r2SCAN on r2SCAN+rVV10 geometries predicts that a surface N atom (bonded to H and Si, and to C of the adsorbate; 0.3 Å below the adsorbate-free surface's top heavy atom) beside reacted RuCpEt(CO)2 (inserted into a surface Si-N bond) on amorphous Si3N4 with 4.3 NH2 and 4.3 NH per nm² (coverage 0.86 per nm²) (remark: one small patch, and a learned potential made the glass; the surface is metastable, as it has a lower form; other products may be lower) has a Bader charge of N (ground state) of -1.59 e and a Bader charge of N (with the core hole, counting its charge) of -1.42 e. r2SCAN on r2SCAN+rVV10 geometries predicts that an N atom (bonded to 2 C and Zr) of intact adsorbed Zr(NMe2)4 on bare Ru(0001) (coverage 0.99 per nm²) (remark: the hole is probably overscreened in this small cell; a charge-transfer final state, so the main line may lie higher) has a Bader charge of N (with the core hole, counting its charge) of -1.19 e and an adsorbate's gain of Bader electrons with the core hole (which overstates the charge transfer) of 0.75. r²SCAN predicts that an Y-on-Ga substitution (Y(Ga)) in wurtzite GaN (#186) (charge 0, atom: N with 3 Ga at 1.91 to 1.92 Å and 1 Y at 2.18 Å, 2.2 Å from the defect) has a Bader charge of N (ground state) of -1.69 e and a change in the Bader charge of N (from the perfect crystal) of -0.08 e. r2SCAN on r2SCAN+rVV10 geometries predicts that an N atom (bonded to 2 C and Hf, and to Mo of the surface; one of 2 alike) of intact adsorbed HfCp(NMe2)3 on p(2×1)-O/Mo(110) (0.5 ML, threefold hollow) (coverage 0.89 per nm²) (remark: at best metastable, as a reacted form is lower) has a Bader charge of N (ground state) of -1.23 e, a Bader charge of N (with the core hole, counting its charge) of -1.19 e, an adsorbate's gain of Bader electrons with the core hole (which overstates the charge transfer) of 0.49 and a range of the initial-state N 1s shifts over the like atoms (highest less lowest) of 0.23 eV. r²SCAN predicts that a N–N defect pair (N(O)–N(O)) in α-Al2O3 (charge 0, atom: N with 1 N at 1.72 Å and 3 Al at 1.82 to 1.96 Å, part of the defect) has a Bader charge of N (ground state) of -1.57 e. r2SCAN on r2SCAN+rVV10 geometries gives an N atom (in C8H18MoN2; bonded to C and Mo; one of 2 alike) of the adsorbed product of the step O-H* + O-Mo(NtBu)2(NMe2)* → (O)2Mo(NtBu)2* + HNMe2 (earlier: Mo(NtBu)2(NMe2)2 binds at O-H and loses NMe2 as HNMe2) on amorphous SiO2 with 4.1 OH per nm² (coverage 0.69 per nm²) (remark: one small patch, and a learned potential made the glass; the surface is metastable, as it has a lower form; the product may have lower forms) a Bader charge of N (ground state) of -1.05 e, a Bader charge of N (with the core hole, counting its charge) of -1.00 e, an adsorbate's gain of Bader electrons with the core hole (which overstates the charge transfer) of 0.25 and a range of the initial-state N 1s shifts over the like atoms (highest less lowest) of 0.19 eV. r²SCAN predicts that F on O's site next to interstitial N in monoclinic HfO2 (P21/c) (charge 0, on the O site with 3 Hf at 2.04 to 2.14 Å, atom: N with 1 O at 1.51 Å and 3 Hf at 2.10 to 2.15 Å, part of the defect) has a Bader charge of N (ground state) of -0.93 e. r2SCAN on r2SCAN+rVV10 geometries gives a surface N atom (bonded to 2 H and Si, and to In of the adsorbate; donating an H bond to N; 0.1 Å below the adsorbate-free surface's top heavy atom) beside intact adsorbed InMe3 on Si(100)-(2×1):H,NH2 with one of each on every dimer and all NH2 along the same edge of the row (coverage 0.85 per nm²) a Bader charge of N (ground state) of -1.63 e and a Bader charge of N (with the core hole, counting its charge) of -1.47 e. r2SCAN on r2SCAN+rVV10 geometries gives an N atom (bonded to N and C, and to Ti of the surface) of intact adsorbed benzotriazole on bare TiN(100) (coverage 0.86 per nm²) a Bader charge of N (ground state) of -0.79 e, a Bader charge of N (with the core hole, counting its charge) of -0.90 e and an adsorbate's gain of Bader electrons with the core hole (which overstates the charge transfer) of 0.95. r2SCAN on r2SCAN+rVV10 geometries predicts that an N atom (bonded to 2 H and C, and to Al of the surface; donating an H bond to N) of intact adsorbed aniline on clean AlN(10-10) (coverage 1.08 per nm²) has a Bader charge of N (ground state) of -1.43 e, a Bader charge of N (with the core hole, counting its charge) of -1.33 e and an adsorbate's gain of Bader electrons with the core hole (which overstates the charge transfer) of 0.19. r²SCAN gives N in an interstitial position (N(i)) in zinc blende GaAs (charge -1, atom: N with 1 As at 1.84 Å and 2 Ga at 1.87 to 1.91 Å, part of the defect) a Bader charge of N (ground state) of -1.38 e.